Computed values

| Crystal | System | Method | Remark | Result |
|---|---|---|---|---|
| a-Ga2O3 | O atom (neighbours Ga at 1.86 Å (which has 5 O), Ga at 1.89 Å (4 O), Ga at 1.89 Å (4 O)), defect-free, melt-quenched sample 3, broadened by 1 eV, energy scale aligned to the experimental peak of ZnO | r2SCAN with half a core hole | not checked against measurements; a learned potential made the glass | peak cross-section of the O K-edge absorption (1st of 2 peaks) 0.92 Mb; peak cross-section of the O K-edge absorption (2nd of 2 peaks) 1.83 Mb |
| amorphous multicomponent oxide with In, Ga and Zn cations in a mole ratio of 2:1:1 | O atom (neighbours Ga at 2.06 Å (which has 5 O), Zn at 2.09 Å (5 O), In at 2.11 Å (6 O), In at 2.23 Å (6 O)), defect-free, quenched sample 2, rearranged to a lower-energy structure, broadened by 1 eV, energy axis aligned to the experimental ZnO peak | r2SCAN with half a core hole | not checked against measurements; a learned potential made the glass | peak cross-section of the O K-edge absorption (1st of 3 peaks) 0.97 Mb; peak cross-section of the O K-edge absorption (2nd of 3 peaks) 1.11 Mb; peak cross-section of the O K-edge absorption (3rd of 3 peaks) 0.75 Mb |
| low-density a-InGaZnO4 (ρ = 5.24 g/cm³) | O atom (neighbours Ga at 1.89 Å (which has 4 O), In at 2.12 Å (3 O), In at 2.15 Å (5 O); 3.39 Å from the defect) at an O vacancy (charge 0; the missing O was bonded to 2 In and 2 Zn; nearest metals In at 1.5 Å, Zn at 2.3 Å, In at 2.3 Å, Zn at 3.3 Å and Ga at 3.4 Å), smeared by 1 eV, energy axis anchored to the peak position measured for ZnO | r2SCAN with a full core hole | not checked against measurements; a learned potential made the glass | peak cross-section of the O K-edge absorption (1st of 3 peaks) 0.80 Mb; peak cross-section of the O K-edge absorption (2nd of 3 peaks) 1.03 Mb; peak cross-section of the O K-edge absorption (3rd of 3 peaks) 0.45 Mb |
| amorphous In-Ga-Zn oxide (In:Ga:Zn = 5:1:3) | O atom (neighbours Zn at 2.02 Å (which has 4 O), Zn at 2.04 Å (4 O), In at 2.18 Å (5 O), In at 2.21 Å (6 O)), defect-free, quenched sample 3, 1 eV broadening, energy scale calibrated to ZnO's measured peak | r2SCAN with a full core hole | not checked against measurements; a learned potential made the glass | peak cross-section of the O K-edge absorption (1st of 5 peaks) 0.92 Mb; peak cross-section of the O K-edge absorption (2nd of 5 peaks) 0.82 Mb; peak cross-section of the O K-edge absorption (3rd of 5 peaks) 0.66 Mb; peak cross-section of the O K-edge absorption (4th of 5 peaks) 0.47 Mb; peak cross-section of the O K-edge absorption (5th of 5 peaks) 0.39 Mb |
| a-In2O3 | O atom (neighbours In at 2.11 Å (which has 5 O), In at 2.12 Å (6 O), In at 2.13 Å (6 O), In at 2.34 Å (6 O)), defect-free, melt-quenched sample 3, broadened by 1 eV, energy scale aligned to the experimental peak of ZnO | r2SCAN with half a core hole | not checked against measurements; a learned potential made the glass | peak cross-section of the O K-edge absorption (1st of 3 peaks) 1.33 Mb; peak cross-section of the O K-edge absorption (2nd of 3 peaks) 1.05 Mb; peak cross-section of the O K-edge absorption (3rd of 3 peaks) 0.33 Mb |
| amorphous multicomponent oxide with In, Ga and Zn cations in a mole ratio of 1:1:4 | O atom (neighbours Ga at 1.82 Å (which has 4 O), Zn at 1.89 Å (4 O), Zn at 1.94 Å (4 O)), defect-free, melt-quenched sample 4, broadened by 1 eV, energy scale aligned to the experimental peak of ZnO | LAK with a full core hole on r2SCAN geometries | not checked against measurements; a learned potential made the glass | peak cross-section of the O K-edge absorption (1st of 2 peaks) 1.06 Mb; peak cross-section of the O K-edge absorption (2nd of 2 peaks) 0.73 Mb |
| amorphous In-Zn mixed oxide with a molar In-to-Zn ratio of 1:3 | O atom (neighbours Zn at 1.87 Å (which has 3 O), Zn at 2.06 Å (5 O), In at 2.09 Å (5 O), Zn at 2.13 Å (5 O); 2.45 Å from the defect) at an O vacancy (charge +2; the missing O was bonded to 1 In and 3 Zn; nearest metals Zn at 2.0 Å, Zn at 2.3 Å, In at 2.6 Å, Zn at 2.7 Å and Zn at 3.3 Å), smeared by 1 eV, energy axis anchored to the peak position measured for ZnO | LAK with a full core hole on r2SCAN geometries | not checked against measurements; a learned potential made the glass | peak cross-section of the O K-edge absorption (1st of 4 peaks) 0.97 Mb; peak cross-section of the O K-edge absorption (2nd of 4 peaks) 0.57 Mb; peak cross-section of the O K-edge absorption (3rd of 4 peaks) 0.63 Mb; peak cross-section of the O K-edge absorption (4th of 4 peaks) 0.44 Mb |
| amorphous In-Ga-Zn oxide (In:Ga:Zn = 5:1:6) | O atom (of a hydroxyl; neighbours Zn at 2.12 Å (which has 4 O), Zn at 2.18 Å (4 O), In at 2.22 Å (5 O); H at 0.972 Å; 0.97 Å from the defect) at interstitial H (charge +1; as a hydroxyl; nearest metals Zn at 2.5 Å, Zn at 2.6 Å, In at 2.7 Å, In at 3.0 Å and Zn at 3.3 Å), 1 eV broadening, energy scale calibrated to ZnO's measured peak | r2SCAN with a full core hole | not checked against measurements; a learned potential made the glass | peak cross-section of the O K-edge absorption (1st of 2 peaks) 1.38 Mb; peak cross-section of the O K-edge absorption (2nd of 2 peaks) 0.92 Mb |
| amorphous multicomponent oxide with In, Ga and Zn cations in a mole ratio of 3:1:1 | O atom (neighbours In at 2.11 Å (which has 6 O), In at 2.13 Å (6 O), In at 2.19 Å (6 O), In at 2.37 Å (6 O)), defect-free, melt-quenched sample 3, broadened by 1 eV, energy scale aligned to the experimental peak of ZnO | r2SCAN with a full core hole | not checked against measurements; a learned potential made the glass | peak cross-section of the O K-edge absorption (1st of 4 peaks) 1.20 Mb; peak cross-section of the O K-edge absorption (2nd of 4 peaks) 0.70 Mb; peak cross-section of the O K-edge absorption (3rd of 4 peaks) 0.64 Mb; peak cross-section of the O K-edge absorption (4th of 4 peaks) 0.39 Mb |
| amorphous multicomponent oxide with In, Ga and Zn cations in a mole ratio of 4:1:1 | O atom (neighbours Ga at 1.87 Å (which has 5 O), In at 2.10 Å (6 O), In at 2.10 Å (5 O); 2.39 Å from the defect) at an O vacancy (charge +2; the missing O was bonded to 3 In and 1 Zn; nearest metals In at 2.4 Å, In at 2.4 Å, In at 2.5 Å, Zn at 2.5 Å and Zn at 3.2 Å), smeared by 1 eV, energy axis anchored to the peak position measured for ZnO | r2SCAN with a full core hole | not checked against measurements; a learned potential made the glass | peak cross-section of the O K-edge absorption (1st of 4 peaks) 1.26 Mb; peak cross-section of the O K-edge absorption (2nd of 4 peaks) 0.79 Mb; peak cross-section of the O K-edge absorption (3rd of 4 peaks) 0.62 Mb; peak cross-section of the O K-edge absorption (4th of 4 peaks) 0.47 Mb |
| amorphous multicomponent oxide with In, Ga and Zn cations in a mole ratio of 1:1:2 | O atom (of a hydroxyl; neighbours Zn at 1.93 Å (which has 4 O), Zn at 2.05 Å (5 O), Zn at 2.06 Å (4 O); H at 0.984 Å; 0.98 Å from the defect) at interstitial H (charge +1; as a hydroxyl; nearest metals Zn at 2.3 Å, Zn at 2.6 Å, Zn at 2.6 Å, In at 2.7 Å and In at 2.8 Å), smeared by 1 eV, energy axis anchored to the peak position measured for ZnO | r2SCAN with a full core hole | not checked against measurements; a learned potential made the glass | peak cross-section of the O K-edge absorption (the only peak) 1.34 Mb |
| amorphous In-Zn mixed oxide with a molar In-to-Zn ratio of 1:1 | O atom (neighbours Zn at 1.90 Å (which has 4 O), In at 2.23 Å (6 O), In at 2.31 Å (5 O), In at 2.32 Å (6 O)), defect-free, melt-quenched sample 4, broadened by 1 eV, energy scale aligned to the experimental peak of ZnO | LAK with a full core hole on r2SCAN geometries | not checked against measurements; a learned potential made the glass | peak cross-section of the O K-edge absorption (1st of 3 peaks) 0.94 Mb; peak cross-section of the O K-edge absorption (2nd of 3 peaks) 0.62 Mb; peak cross-section of the O K-edge absorption (3rd of 3 peaks) 0.60 Mb |